Calculated properties

| Crystal | Space group | Method | Result |
|---|---|---|---|
| Sb2F7 | P2_1/m, No. 11 | r²SCAN+rVV10 | effective mass of holes at 4° to the a-axis 1.4 m0; hole mass along the b-axis 4.1 m0; hole effective mass m_h* at 4° from the (001) normal 4.6 m0 |
| lithium ruthenium hydride Li2RuH6 | Immm, No. 71 | r²SCAN | a-axis hole effective mass 0.96 m0 |
| RbGeSbTe3 | P2_1/m, No. 11 | r²SCAN+rVV10 | hole mass along the b-axis 0.22 m0; effective mass of holes in the [101] direction 0.59 m0; hole effective mass along a direction 14° from [10−1] 20 m0 |
| CaP | P-6m2 | r²SCAN | effective mass of holes in the a–b plane 0.70 m0; hole effective mass along the c axis 0.45 m0 |
| U2(PO4)3 | Cc | r²SCAN+U | m_h at 7° to the (100) plane normal 14 m0; hole effective mass m_h* at 7° from [001] 25 m0; hole mass along the b-axis 30 m0 |
| Ba2InSbO | P2_1/m, No. 11 | r²SCAN+rVV10 | m_h at 14° to the (100) plane normal 0.32 m0; hole mass along the b-axis 0.54 m0; hole effective mass m_h* at 14° from [001] 1.8 m0 |
| Ba2SnBi2 intermetallic | Cmc2_1, No. 36 | r²SCAN+rVV10 | hole mass along the b-axis 0.15 m0; a-axis hole effective mass 0.16 m0; hole effective mass along the c axis 1.0 m0 |
| Li6MgO4 | P42/nmc | r²SCAN | effective mass of holes in the a–b plane 3.2 m0; hole effective mass along the c axis 3.9 m0 |
| lanthanum copper telluride LaCuTe2 | P2/m, No. 10 | r²SCAN+rVV10 | hole mass along the b-axis 0.59 m0; hole effective mass m_h* at 17° from [001] 0.63 m0; m_h at 17° to the (100) plane normal 0.68 m0 |
| magnesium phosphide | P-3m1, No. 164 | r²SCAN | effective mass of holes in the a–b plane 1.6 m0; hole effective mass along the c axis 0.17 m0 |
| lanthanum copper sulfide La2CuS4 | P2_1/c, No. 14 | r²SCAN | hole effective mass m_h* at 7° from the (001) normal 0.96 m0; hole mass along the b-axis 1.2 m0; effective mass of holes at 7° to the a-axis 7.6 m0 |
| lanthanum thorium tantalum nitride LaThTaN4 | I4mm, No. 107 | r²SCAN | effective mass of holes in the a–b plane 2.2 m0; hole effective mass along the c axis 0.34 m0 |